Computed values

Q: What does PBEsol ΔSCF on r²SCAN+rVV10 geometries give for a surface W atom (bonded to 10 W, and to Mo of the adsorbate; level with the adsorbate-free surface's top heavy atom; one of 2 alike) beside reacted MoOCl4 (split into Cl2Mo (on W), O (on W) and 2 × Cl (on W)) on clean W(110) (coverage 0.88 per nm²) (remark: its lab check passed, but had no case like this; other products may be lower)?
A: The W 4f7/2 XPS peak position on a Fermi-referenced binding-energy scale calibrated with one measured line is 30.92 eV and the W 4f7/2 BE shift from the substrate signal is -0.47 eV.